Crystal, Case, Theory, Remark, Result
gaseous Pt(NH2), name: amidoplatinum, ωB97M-V//ωB97X-D3(BJ), not checked against measurements, adiabatic electron affinity 1.35 eV
gaseous VCl2(NHtBu), name: (tert-butylamido)dichlorovanadium, ωB97M-V//ωB97X-D3(BJ), not checked against measurements, adiabatic electron affinity (the anion is rearranged) 1.95 eV
gaseous TiH, name: titanium monohydride, B2GP-PLYP-D3(BJ)//ωB97X-D3(BJ), this method's mean absolute error is over its lab check's limit, adiabatic electron affinity 0.63 eV
gaseous Zr(OMe)4(NCMe), name: (acetonitrile)tetramethoxozirconium, ωB97M-V//ωB97X-D3(BJ), not checked against measurements; the ion may have a lower form, adiabatic electron affinity (the anion is rearranged) 0.21 eV
gaseous Ta(SH)3, name: tris(sulfanyl)tantalum, PBE0-D3(BJ)//ωB97X-D3(BJ), "not checked against measurements; a ground state's spin is unsure; the neutral has a lower form; this method's vertical and adiabatic electronic energies are in an impossible order, so at least one is poor", adiabatic electron affinity (the anion is rearranged) 3.35 eV
gaseous Hf(SiH3)(NMe2)2, name: bis(dimethylamido)(silyl)hafnium, ωB97M-V//ωB97X-D3(BJ), not checked against measurements; a ground state's spin is unsure; spin-contaminated, adiabatic electron affinity 0.37 eV
gaseous Fe(CO)5, name: pentacarbonyliron, r²SCAN-D4//ωB97X-D3(BJ), not checked against measurements; the double hybrid and the other functionals disagree; another form is lower in this method, adiabatic electron affinity (the anion is in loosely held pieces) 0.83 eV
gaseous BCl(NC4H8), name: chloro(pyrrolidino)boron, ωB97M-V//ωB97X-D3(BJ), not checked against measurements, adiabatic electron affinity 0.64 eV
gaseous MoCl4(NCMe), name: (acetonitrile)tetrachloromolybdenum, ωB97M-V//ωB97X-D3(BJ), not checked against measurements; the ion may have a lower form, adiabatic electron affinity 2.57 eV
gaseous Co(NO)(NMe3), name: nitrosyl(trimethylamine)cobalt, ωB97M-V//ωB97X-D3(BJ), not checked against measurements; the ion is at best metastable; spin-contaminated, adiabatic electron affinity (the anion is in loosely held pieces) -0.22 eV
gaseous ZnMe2(NCMe), name: (acetonitrile)dimethylzinc, CCSD(T)//ωB97X-D3(BJ), not checked against measurements; the ion is at best metastable; a dipole-bound anion wouldn't show in this basis, adiabatic electron affinity -0.15 eV